Computed values

compound, symmetry, theory, electron density of states mass [m_e], effective density of conduction states at 300 K [per cm³], distance to the next conduction band of its spin [eV], distance to the conduction bottom of the other spin [eV], hole mass [m_e], hole density of states mass [m_e]
RbGdMo2O8, P-3m1, r2SCAN meta-GGA, 1.7, 5.6e+19, 0.00, 0.14, 5.8, 13